Compound; Symmetry; Functional; Atomic volume [Å3/atom]
Ge5P6; P21/m; DFT-HSE06; 27